Simulation summary

formula & symmetry & case & theory & remark & isotropic ²⁹Si hyperfine parameter A$_{iso}$ [MHz] & ²⁹Si dipolar hyperfine coupling T (A∥ = a$_{iso}$ + 2T) [MHz] \\
\hline
zinc-blende SiGe & F-43m & Cd on Si's site, an ordered alloy, charge 0, spin 1, about C3v symmetry, nucleus: Si with 4 Ge at 2.37 to 2.41 Å, 4.79 Å from the atom with the most spin, mean of 3 alike & HSE06 & the ground state is unsure; probably depends on the cell's size; the isotropic part lacks core polarization & -1.71 & -1.02 \\